DFT results

Q: What does r2SCAN+D3(BJ) give for trigonal Bi2Se (space group P-3m1) (+0.5% isotropic strain within the (0001) plane)?
A: The volume per atom is 31.0 Å3/atom.

Task: estimate the MACE-MPA-0 (machine-learned potential) result for hexagonal CaCdZn10 (space group P6/mmm).
Answer: lowest Γ-point phonon frequency excluding acoustic modes (imaginary reported as negative) -34.62 cm^-1